Computed values

According to DD-r2SCAN, Mg at the Hf position in o-hafnia in Pca21 (M_tot = 1 μ_B at q = -1, M_tot = 0 μ_B at q = -2) (remark: one charge is never the lowest (negative U); such values missed their lab check) has a vertical emission energy for radiative electron capture at charge state -1 of 3.79 eV, a vertical photoionisation energy for electron release from charge state -2 of 6.59 eV, an Eem for hole capture at q = -2 (vertical, if radiative) of 0.29 eV and an E_opt (vertical), hole photoionization to the valence band from charge -1 of 3.08 eV.
According to DD-r2SCAN, Co at the Ti position in anatase titanium dioxide in I41/amd (M_tot = 2 μ_B at q = +1, M_tot = 1 μ_B at q = 0) (remark: the same atoms are lower as another defect; a lower electronic state was found; such values missed their lab check) has a vertical emission energy for radiative electron capture at charge state +1 of 1.63 eV and a vertical photoionisation energy for electron release from charge state 0 of 3.87 eV.
According to HISS, a complex of an O-site vacancy and Zr at the Ga position in beta-gallium(III) oxide in C2/m (on a 6-coordinated Ga (⟨Ga–O⟩ = 2.00 Å) and a 4-coordinated O (⟨O–Ga⟩ = 2.01 Å), M = 1 μB (q = +2) and 0 μB (q = +1), metastable structure at q = +2, +1) (remark: one charge is never the lowest (negative U); the pair isn't bound at some charges; the host also self-traps holes; such values missed their lab check) has an Eem for hole capture at q = +1 (vertical, if radiative) of 1.68 eV and an E_opt (vertical), hole photoionization to the valence band from charge +2 of 4.37 eV.
According to r2SCAN meta-GGA, a complex of an O-site vacancy and an O-site vacancy in corundum (aluminum oxide) (M_tot = 0 μ_B at q = +2, M_tot = 1 μ_B at q = +1) (remark: such energies were too low in their lab check) has a vertical emission energy for radiative electron capture at charge state +2 of 3.14 eV, a vertical photoionisation energy for electron release from charge state +1 of 5.36 eV, an Eem for hole capture at q = +1 (vertical, if radiative) of 1.79 eV and an E_opt (vertical), hole photoionization to the valence band from charge +2 of 4.01 eV.